In₂IrCo₂Sc₅ (P4/mbm, no. 127), recoil-free γ-ray resonance absorption by iridium-193 / r2SCAN / Ir isomer shift relative to Ir metal 2.05 mm/s
Ir₂MgCa₂ (Immm, no. 71), recoil-free γ-ray resonance absorption by iridium-193 / r2SCAN / Ir isomer shift relative to Ir metal 1.70 mm/s
IrRh (P4/mmm, no. 123), recoil-free γ-ray resonance absorption by iridium-193 / r2SCAN / Ir isomer shift relative to Ir metal 0.46 mm/s
PtIr (P4/nmm, no. 129), recoil-free γ-ray resonance absorption by iridium-193 / r2SCAN / Ir isomer shift relative to Ir metal -0.10 mm/s
Al₃CuIr₂Zr₃ (P-62m, no. 189), recoil-free γ-ray resonance absorption by iridium-193 / r2SCAN / Ir isomer shift relative to Ir metal 1.72 mm/s
IrZnAsO₆ (P-31c, no. 163), recoil-free γ-ray resonance absorption by iridium-193 / r2SCAN / Ir isomer shift relative to Ir metal -0.13 mm/s
UNpFeIr (F-43m), 193Ir Mössbauer spectrum / r2SCAN / Ir isomer shift relative to Ir metal 1.46 mm/s / Mössbauer quadrupole splitting of iridium 0.00 mm/s
IrRh₄ (I4/m, no. 87), recoil-free γ-ray resonance absorption by iridium-193 / r2SCAN / Ir isomer shift relative to Ir metal 0.71 mm/s
IrLaSiP (P4/nmm, no. 129), recoil-free γ-ray resonance absorption by iridium-193 / r2SCAN / Ir isomer shift relative to Ir metal -0.11 mm/s
Cu2IrO6 (Pnnm), 193Ir Mössbauer spectrum / r2SCAN / Ir isomer shift relative to Ir metal 0.95 mm/s
AgIrBa₂N (P4/mmm, no. 123), recoil-free γ-ray resonance absorption by iridium-193 / r2SCAN+rVV10 / Ir isomer shift relative to Ir metal 1.72 mm/s
In₆Ir₄La (I-42m, no. 121), recoil-free γ-ray resonance absorption by iridium-193 / r2SCAN / Ir isomer shift relative to Ir metal -0.41 mm/s
In₃Ir₂Ca (Cmcm, no. 63), recoil-free γ-ray resonance absorption by iridium-193 / r2SCAN / Ir isomer shift relative to Ir metal -0.57 mm/s
EuIrAgH6 (F-43m), 193Ir Mössbauer spectrum / r2SCAN / Ir isomer shift relative to Ir metal 0.37 mm/s / Mössbauer quadrupole splitting of iridium 0.00 mm/s
IrNiTiSc (F-43m, no. 216), recoil-free γ-ray resonance absorption by iridium-193 / r2SCAN / Ir isomer shift relative to Ir metal 2.32 mm/s
BaSrIr (P21/m), 193Ir Mössbauer spectrum / r2SCAN+rVV10 / Ir isomer shift relative to Ir metal 2.39 mm/s
W3NiIr4 (I4/mmm), 193Ir Mössbauer spectrum / r2SCAN / Ir isomer shift relative to Ir metal 0.77 mm/s
IrNi₄Sc (F-43m, no. 216), recoil-free γ-ray resonance absorption by iridium-193 / r2SCAN / Ir isomer shift relative to Ir metal 0.35 mm/s / Mössbauer quadrupole splitting of iridium 0.00 mm/s
Cu₂IrHf₃ (P-3m1, no. 164), recoil-free γ-ray resonance absorption by iridium-193 / r2SCAN / Ir isomer shift relative to Ir metal 2.29 mm/s
Cu₃IrSr₂Ge₄ (P-4m2, no. 115), recoil-free γ-ray resonance absorption by iridium-193 / r2SCAN / Ir isomer shift relative to Ir metal 0.17 mm/s
Bi2MnIrO8 (Cmmm), 193Ir Mössbauer spectrum / r2SCAN / Ir isomer shift relative to Ir metal -0.26 mm/s
Ca3Ir2Ge3 (Cmcm), 193Ir Mössbauer spectrum / r2SCAN / Ir isomer shift relative to Ir metal 0.66 mm/s
Zn₃PtIrRhY₃ (P-6, no. 174), recoil-free γ-ray resonance absorption by iridium-193 / r2SCAN / Ir isomer shift relative to Ir metal 2.12 mm/s
AlGa₃IrCa (Pmma, no. 51), recoil-free γ-ray resonance absorption by iridium-193 / r2SCAN / Ir isomer shift relative to Ir metal 0.48 mm/s